amorphous Al53Si40La7 oxide | r²SCAN (remark: a learned potential made the glass) | formation energy per atom -3.07 eV per atom